DFT results

Na5C3N6 (space group Im-3m), H substituting for C, 1 in 6 by r2SCAN meta-GGA (remark: doubtful) -> density of states within about 0.4 eV of the Fermi energy 0.524 states/eV per atom
BeZrB (space group P-6m2), Ti substituting for Zr, 1 in 8 by PET-OMAD-S (machine-learned potential) -> energy of substitution 0.36 eV
rhombohedral ordered AlP0.5As0.5 (space group R3m), neutral phosphorus-on-arsenic antisite (PAs), 52-atom cell, μ_i = μ_i(pure element) by MACE-MPA-0 (machine-learned potential) -> E_f -0.35 eV
trigonal sodium tantalum niobium oxide (Na3TaNb2O9) (space group P-3m1) by MACE-MPA-0 (machine-learned potential) -> bulk modulus K 180 GPa
HfSnS2Se2 (space group Pm), neutral Se-on-S antisite (next to 1 Hf and 2 Sn), 24-atom cell by DFT (PBE) -> calculated E_gap (HOMO-LUMO) 0.000 eV
Sc5InN6 (space group C2/m), (100) surface, 9.5 Å film by DFT (PBE) -> conduction band minimum below the vacuum level 2.56 eV
CaRh2 (space group Fd-3m), neutral O interstitial, 24-atom cell by MS2 -> density of states within about 0.4 eV of the Fermi energy 0.716 states/eV per atom
A15 Mo3Ir, iridium-site cobalt (CoIr), 1-in-8 replacement by DFT (PBEsol) -> lattice parameter a 4.930 Å, ⟨d⟩ from the doped site to its 12 NNs 2.711 Å, change in average atomic volume -0.756 %
vacancy-ordered double perovskite Rb2PdCl6, (111) surface, 22.7 Å thick film by vdW-DF -> ionization potential (IP) 6.53 eV
monoclinic ordered Hf0.5Ti0.5Ge0.5Si1.5 (space group C2) by DFT (PBEsol) -> volume 15.2 Å^3/atom
hexagonal NbMoS2Se2 (space group P-6m2), selenium-site arsenic (AsSe), 1-in-8 replacement by PBE+D3(BJ) -> density of states within about 0.4 eV of the Fermi energy 0.428 states/eV per atom
β-ZrSi (space group Cmcm), (010) surface, 5.0 Å thick film by MACE-MPA-0 (machine-learned potential) -> E_surf 1.83 J/m²
rhombohedral Hf3Si3N8 (space group R3), neutral nitrogen vacancy (VN) (next to 2 Si), 28-atom cell, μ_i = μ_i(pure element) by WC (remark: doubtful: it includes the strain energy of another functional's geometry) -> E_f 3.74 eV
monoclinic ordered In0.8Al0.2As0.2Sb0.8 (space group Cm), indium-site mercury (HgIn) (site 1 of 4), 1-in-12 replacement by PET-OMAD-S (machine-learned potential) -> energy of substitution 0.69 eV
monoclinic Zr4AgCu intermetallic (space group C2/m), (100) surface, 22.7 Å thick film by r2SCAN meta-GGA -> workfunction 3.80 eV
monoclinic Al2AsN (space group Cm), (010) surface, 3.6 Å thick film by DFT (PBEsol) -> calculated minimum direct energy gap 2.345 eV